DFT results

Compound & System & Method & Remark & Result \\
\hline
Ru(0001) (bare) versus SiOCH, represented by methylated amorphous SiO2 with 2.8 Si–CH3 and 1.4 OH per nm² & initial uptake of bis(ethylcyclopentadienyl)ruthenium after the inhibitor aniline (100 Pa; a full layer wherever it stays), P_prec = 10 Pa & transition-state theory on r2SCAN+rVV10 (no better than guessing on published processes) & this method missed its lab check on sticking probabilities; first steps on ideal surfaces, not a film's selectivity; one patch of a glass that a learned potential made; the limits are for a further step that takes 1 s or no time; the slab may have a lower form; this approach missed its lab check on selectivity; uptake on Ru(0001) may be too high; uptake on SiOCH is rough & lower bound on the uptake rate on Ru(0001) relative to that on SiOCH at 150 °C, as log10 18.8; upper end of the range of log10(rate on Ru(0001) / rate on SiOCH) for uptake at 150 °C 22.8 \\
the gas-phase dissociative ionization e⁻ + AsOCl2 → AsOCl + Cl⁺ + 2 e⁻ & - & r2SCAN-D4//ωB97X-D3(BJ) & not checked against measurements & thermodynamic threshold energy at 0 K 14.55 eV \\
Ru(0001), with a quarter layer of O in hcp hollows (2×2) & band of the symmetric Ru-O stretch of O bonded to three Ru (mixed with the motion of the slab's own bonds; 4 modes per cell), 1.0 nm² supercell & rev-vdW-DF2 & not checked against measurements & infrared intensity per cell for polarization perpendicular to the surface 13 km/mol \\
(NH2 + H)/AlN(10-10) at full coverage (one NH2 atop each surface Al, one H atop each surface N) & band of the wag of NH2 bonded to Al and Hf (mixed with the twist of NH2 bonded to Al and Hf; 2 modes per cell) at the reacting site after the step N-H* + Hf(NEtMe)4 → N-Hf(NEtMe)3* + HNEtMe, 0.9 nm² supercell & r2SCAN+rVV10 & noisy force constants; the product may have lower forms & intensity-weighted centroid of the harmonic frequencies 860 1/cm \\
Al(C2H5)2Cl(ads) on RuAl(100) with Al termination & - & detailed balance with unit sticking on optB88-vdW//rev-vdW-DF2 & the same calculation in rev-vdW-DF2 missed its lab check on binding energies & log10 k_des(200 °C) in s⁻¹ -1.6; log10 k_des(300 °C) in s⁻¹ 1.9; log10 k_des(400 °C) in s⁻¹ 4.4 \\
freestanding (110)-oriented tetragonal HfO2 (P42/nmc) thin film with a thickness of 6 cation layers & indexed with a = 3.6 Å, b = 3.6 Å, c = 5.2 Å, 1 × (O → 2 F) per 26 Å² surface cell on each side & HSE06 on r2SCAN+rVV10 geometries & not checked against measurements; it may have no barrier to the lower form; only metastable; the k-mesh can miss a band edge & electron affinity χ referenced to the bulk CBM on the side with the higher vacuum level 3.26 eV; bulk-based EA of the surface with the lower E_vac 3.12 eV \\
the reaction CF3CO* → CF2CO* + F* on Rh(211) & - & r2SCAN+rVV10//rev-vdW-DF2 & not checked against measurements; the slab's lower magnetic state isn't used & reaction energy at infinite separation of the adsorbed species -0.89 eV \\
Si(100)-(2×1) passivated with one Br per dimer atom (two per dimer) & etch step (*Si)SiBr3 → *SiBr + SiBr2(g) (SiBr2 leaving; once the site has reacted with 2 HBr), surface unit cell of 1.18 nm² & rev-vdW-DF2//r2SCAN+rVV10 & not checked against measurements; includes the strain of a crowded layer & surface reaction energy before product desorption -0.16 eV \\